Simulation summary

formula, symmetry, case, theory, remark, result
Bi₂PbO₅, Cmc2₁, -, mBJ, doubtful, hole effective mass mh* harmonically averaged over directions 2.217 m_e
CaNiF₆, R3̄, (112̄0) in-plane biaxial strain of +2.4%, MACE-MPA-0 (machine-learned potential), -, "E_strain 2.211 meV atom⁻¹; average in-plane normal stress (+ tensile, − compressive) 1.032 GPa"
H₄GeNBr₃, R3, -, r²SCAN+D3(BJ), -, hole effective mass mh* harmonically averaged over directions 0.327 m_e; 50th-percentile optical transition energy 6.275 eV
CsHgCl₃, Pm3̄m, in the CsPbCl₃ lattice, LDA, -, bulk modulus B0 14 GPa
Rb₂CrCl₂Br₂, I4/mmm, "AFM, alternating (001) planes", r2SCAN, -, electronic DOS in a window of about ±0.4 eV centered on the Fermi energy 0.136 states/eV per atom; maximum local spin moment 3.588 Bohr magnetons
LiNbO2, P63/mmc, -1.5% uniaxial strain along [1-100], B3PW91, -, calculated lowest direct band-gap energy E_dir 2.762 eV
Al₆N₂P₃As, P3m1, -, HSE06, -, calculated energy gap 0.19 eV
Br₃F, Cmc2₁, -, r2SCAN, -, hole effective mass mh* harmonically averaged over directions 3.346 m_e